Co2Ti5 [C2/c], external pressure of 5 GPa
functional: r2SCAN
remark: doubtful: the cell's symmetry or starting geometry may have kept it from a lower structure
longest Ti bond length in the first coordination shell: 3.004 Å
volume change: -4.335 %

ordered Hf0.75Ti0.25O2 [Pmmm], external pressure of 3 GPa
functional: r2SCAN
longest Ti bond length in the first coordination shell: 2.128 Å
volume change: -1.061 %

Co3NbTi2 [Amm2]
functional: PBEsol
longest Ti bond length in the first coordination shell: 2.877 Å

TiMo3N4 [P2/m], +3% biaxial strain in the (001) plane
functional: r2SCAN
longest Ti bond length in the first coordination shell: 2.173 Å
out-of-plane strain ε⊥ for the (001) orientation: -1.519 %

Ti5Cu6Al [Immm], +0.8% biaxial strain in the (010) plane
functional: r2SCAN
longest Ti bond length in the first coordination shell: 3.194 Å
out-of-plane strain ε⊥ for the (010) orientation: -1.040 %

ordered Ti0.5Zr0.5O2 [C2/m], uniaxially strained by +3% along [001]
functional: r2SCAN
longest Ti bond length in the first coordination shell: 2.214 Å
average Poisson strain: -0.990 %

Pt2TiS5Se [Cm], uniaxially strained by +0.75% along [100]
functional: r2SCAN+D3(BJ)
longest Ti bond length in the first coordination shell: 2.607 Å
average Poisson strain: -0.146 %

Ti2BN [Cmcm], uniaxially strained by -1.5% along [010]
functional: r2SCAN
longest Ti bond length in the first coordination shell: 2.185 Å
average Poisson strain: 0.368 %

Ti12CO3N2 [Cmm2], external pressure of 2.5 GPa
functional: r2SCAN
longest Ti bond length in the first coordination shell: 2.102 Å
volume change: -1.196 %

Ti2P2O9 [P21/c], -1.6% uniaxial strain along [010]
functional: HSE06
longest Ti bond length in the first coordination shell: 1.970 Å

ZrTi5S8 [Cmmm], +3% uniaxial strain along [001]
functional: r2SCAN
longest Ti bond length in the first coordination shell: 2.515 Å
average Poisson strain: -0.813 %

CdTiO3 (cadmium titanate) [Pnma], uniaxially strained by -0.8% along [001]
functional: r2SCAN
longest Ti bond length in the first coordination shell: 1.978 Å
average Poisson strain: 0.244 %

TiZrHf2N4 [C2/m], biaxially strained by -3% in the (100) plane
functional: r2SCAN
longest Ti bond length in the first coordination shell: 2.214 Å
out-of-plane strain ε⊥ for the (100) orientation: 2.400 %

AlTiO3 [Pnma], uniaxially strained by -1.5% along [010]
functional: r2SCAN
longest Ti bond length in the first coordination shell: 2.299 Å
average Poisson strain: 0.424 %

InNb6Ti [Amm2], external pressure of 1.5 GPa
functional: r2SCAN
longest Ti bond length in the first coordination shell: 3.447 Å
volume change: -0.953 %

VTi3N4 [Cmmm]
functional: r2SCAN
longest Ti bond length in the first coordination shell: 2.107 Å

Ti2WHfSi4 [Pmm2], external pressure of 3 GPa
functional: r2SCAN
longest Ti bond length in the first coordination shell: 3.042 Å
volume change: -1.899 %

Mo3TiSe6Te2 [Imm2], external pressure of 8 GPa
functional: r2SCAN+D3(BJ)
longest Ti bond length in the first coordination shell: 2.537 Å
volume change: -11.65 %

ordered Zr0.5Ti0.5Si [Pmm2], external pressure of 6 GPa
functional: r2SCAN
longest Ti bond length in the first coordination shell: 3.393 Å
volume change: -4.858 %

ordered Zr0.5Ti0.5S2 [P2/m], biaxially strained by -3% in the (100) plane
functional: HSE06+D3
longest Ti bond length in the first coordination shell: 2.413 Å
out-of-plane strain ε⊥ for the (100) orientation: 0.980 %

Ta2TiZrN4 [Pmm2], biaxially strained by +1% in the (001) plane
functional: r2SCAN
longest Ti bond length in the first coordination shell: 2.245 Å
out-of-plane strain ε⊥ for the (001) orientation: -0.575 %

CuPtRhTi [Pmmm], external pressure of 3 GPa
functional: r2SCAN
longest Ti bond length in the first coordination shell: 2.786 Å
volume change: -1.286 %

Ti2N2S [Cmc21], uniaxially strained by -1% along [001]
functional: r2SCAN
longest Ti bond length in the first coordination shell: 1.908 Å
average Poisson strain: 0.229 %

MnTiTe4 [C2/m], external pressure of 6 GPa
functional: r2SCAN+rVV10
longest Ti bond length in the first coordination shell: 2.709 Å
volume change: -11.94 %